Simulation summary

Task: estimate the r2SCAN+rVV10 result for La4BiNS2 (#63).
Answer: formation energy -1.9 eV per atom

Q: What does r2SCAN give for Fe2Rh (I4/mmm)?
A: The formation energy is -0.2 eV per atom.